Simulation summary

Formula & Space group & Method & Spectral reflectance R(λ) at 450 nm [%] & Spectral reflectance R(λ) at 550 nm [%] & Spectral reflectance R(λ) at 633 nm [%] & Spectral reflectance R(λ) at 650 nm [%] \\
\hline
La2HfPd9 & No. 123 & r²SCAN & 53 & 57 & 54 & 53 \\
CaY3Ag4 & P4/mmm & r²SCAN & 38 & 38 & 56 & 60 \\